Within SCAN, HfSnS2Te2 (space group Imma) (+2.4% biaxial strain in the (001) plane) is found to have a calculated band gap of 0.0 eV.